crystal & space group & method & electron effective mass [m_e] \\
\hline
Li$_4$AlSbO$_6$ & C2, no. 5 & DFT (r2SCAN) & 0.66 \\
Cu$_2$InBS$_4$ & I$\bar{4}$, no. 82 & DFT (r2SCAN) & 0.25 \\
BOS & P1 & r²SCAN+rVV10 & 0.41 \\
TiCoRuAl & F-43m & DFT (r2SCAN) & 0.45 \\
BaCaAgF$_7$ & P2$_1$/c, no. 14 & DFT (r2SCAN) & 33.00 \\
CdBeTe2 & Pmc21 & r²SCAN+rVV10 & 0.35 \\
Ca4Mn3O10 & Pbca & r²SCAN+U & 0.54 \\
SrNi$_2$V$_2$O$_8$ & R$\bar{3}$, no. 148 & r²SCAN+U & 5.80 \\